Within optB88-vdW//r2SCAN+rVV10, the reaction Ru(tmm)(CO)3 → C7H5O3Ru* + H* (by C-H scission; Ru(tmm)(CO)3 = tricarbonyl(trimethylenemethane)ruthenium) at a full inhibitor layer of iodoethane (bound by EtI → C2H4* + I* + ½ H2; 2.5 per nm²) on Ru(0001) (clean surface) (supercell area of 1.57 nm²) (remark: not checked against measurements) is found to have a reaction energy (from the separated reactants to the adsorbed products) of 0.21 eV. Within optB88-vdW//r2SCAN+rVV10, the reaction MoO2(acac)2 → MoO(acac)2* + O* (MoO2(acac)2 = bis(acetylacetonato)dioxomolybdenum) on Mo(110) (clean surface) (supercell area of 1.54 nm²) (remark: not checked against measurements; a structure isn't fully relaxed; other bonds change too) is found to have a reaction energy (from the separated reactants to the adsorbed products, with the surface annealed) of -6.54 eV. The reaction tBuCOOH → C5H10O2(CH3)* (in which the surface's Si-C bond parts, with what it took from the surface in brackets; tBuCOOH = pivalic acid) on methylated amorphous SiO₂ with 2.8 Si-CH₃/nm² and 1.4 OH/nm² (model of SiOCH) (supercell area of 1.45 nm²) was studied in HSE06-D3(BJ)//r2SCAN+rVV10 (remark: not checked against measurements; one patch of a glass that a learned potential made; the slab may have a lower form), where its reaction energy (from the separated reactants to the adsorbed products) equals -0.83 eV.